Calculated properties

Within ωB97X-D3(BJ), gaseous RuI(CO)4 (name: tetracarbonyliodoruthenium) is found to have a Ru-I distance of 2.648 Å, a shortest Ru-C distance (center to ligand) of 1.911 Å, a longest Ru-C distance (center to ligand) of 1.962 Å, a smallest C-Ru-C angle of 93 degrees, a largest C-Ru-C angle of 167 degrees and a smallest C-Ru-I angle of 85 degrees.